Computed values

According to HSE, Ni₃Au₂CuSn₂ intermetallic (space group Pm) has a calculated band gap of 0.00 eV.
Experiment gives S (native sulfur, Fddd) at ambient pressure a band gap of 2.6 eV (approximate). At the HSE06+D3 level, elemental sulfur (space group Cmcm) (under 1.5 GPa pressure) shows a calculated band gap of 1.76 eV.
According to GGA-PBEsol, Fe₂Ir₃ intermetallic (space group C2/m) (parallel spin alignment) has a calculated band gap of 0.00 eV.
According to HSE, WAl₁₂ intermetallic (space group Im-3) has a calculated band gap of 0.00 eV.
According to HSE, NbMo2CrN2 (space group P4mm) (+1% biaxial strain in the (001) plane) (remark: doubtful) has a calculated band gap of 0.00 eV.
At the HLE17 level, Ba₂MnO₃ (barium manganese oxide) (space group P-3m1) (under 4 GPa pressure) shows a calculated band gap of 2.28 eV.
According to r²SCAN, LaInHgS₃ (lanthanum indium mercury sulfide) (space group Cmcm) (uniaxially strained by -1% along [100]) has a calculated band gap of 0.95 eV.
At the PBEsol+U level, O3-lithium chromite (remark: not the ground state) shows a calculated band gap of 2.45 eV.